DFT results

* CoCp adsorbed on Co(0001): rev-vdW-DF2 shortest bond from adsorbate Co to surface Co 2.26 angstrom, Co–C bond length in the adsorbate 2.11 angstrom, C–C bond length in the adsorbate 1.43 angstrom